Computed values

Formula & Symmetry & Functional & Result & experiment \\
\hline
Ca4AgIn3 & P4/mmm & r²SCAN & plasma frequency 5.52 eV; rms Fermi velocity 8.21 ×10⁵ m/s; resistivity times mean free path 14.0 ×10⁻¹⁶ Ω m²; lowest plasma frequency 4.96 eV; highest plasma frequency 5.78 eV; resistivity times mean free path along best axis 13.1 ×10⁻¹⁶ Ω m² & - \\
trigonal MgIn4S7 & P-3m1, no. 164 & r²SCAN+rVV10 & gap slope with pressure -97.7 meV/GPa; theoretical gap slope with log volume 3.46 eV; theoretical least direct gap slope with log volume -0.18 eV; hydrostatic bulk modulus 35.4 GPa & - \\
ScGe2 & I41/amd & r²SCAN & shear modulus 60.4 GPa; Young's modulus 147 GPa; Poisson ratio 0.22; density 5.72 g/cm³; hydrostatic bulk modulus 83.6 GPa; universal anisotropy index 0.47 & - \\
hexagonal MoRhP & P-62m, no. 189 & r²SCAN & unscreened plasma energy of free electrons 2.09 eV; least unscreened plasma energy over polarisations 2.01 eV; lowest plasmon 23.58 eV; plasmonic quality −ε1/ε2 at 633 nm 0.06; sunlight absorbed by an opaque piece 44 %; daylight through a 10 nm film 22 % & - \\
Rb2Na3InBr6 & C2/m & r²SCAN+rVV10 & band centre from the valence band top (filled shells, Br 4p) -2.01 eV & - \\
BaLaCuTiO6 & Pmma & r²SCAN & elastic constant (C11) 325 GPa; elastic constant (C12) 108 GPa; elastic constant (C13) 104 GPa; elastic constant (C22) 331 GPa; elastic constant (C23) 111 GPa; elastic constant (C33) 342 GPa & - \\
hexagonal Zr4InC2Sb & P-6m2, no. 187 & r²SCAN & nearest neighbours (Zr–C) 2.31 Å; nearest neighbours (Zr–Sb) 3.03 Å; nearest neighbours (Zr–In) 3.18 Å & - \\
tetragonal Ca2Rh4GaGe3 & P-4m2, no. 115 & r²SCAN & states at the Fermi level 0.43 per eV per atom & - \\
orthorhombic RhIrO4 & Cmmm, no. 65 & r²SCAN & absorption of a small sphere in water (400 to 700 nm) 11 μm²/μm³; absorption of a small sphere in water (700 to 1350 nm) 13 μm²/μm³ & - \\
orthorhombic ScAg3 & Pmmn, no. 59 & r²SCAN & bulk modulus 99 GPa & - \\
Co2InGa & P4/mmm & r²SCAN & nearest neighbours (Co–Ga) 2.50 Å; nearest neighbours (Co–In) 2.70 Å & - \\
hexagonal Yb2Ni12As7 & P-6, no. 174 & r²SCAN & mean Bader basin volume (Yb) 14.5 Å³; mean Bader basin volume (Ni) 11.6 Å³; mean Bader basin volume (As) 16.5 Å³ & - \\
hexagonal YNi2Al3 & P6/mmm, no. 191 & r²SCAN & shear modulus 84.7 GPa; Young's modulus 207 GPa; Poisson ratio 0.22; density 5.07 g/cm³; hydrostatic bulk modulus 123 GPa; universal anisotropy index 0.05 & - \\
tetragonal Mg9In4 & I4/m, no. 87 & r²SCAN & nearest neighbours (Mg–In) 3.10 Å & - \\
monoclinic SrLaCuGaO5 & Cm, no. 8 & HSE & theoretical band gap 3.02 eV & - \\
orthorhombic FeGaO3 & - & HSE & theoretical band gap 3.64 eV & band gap 2.3 eV (approximate value) \\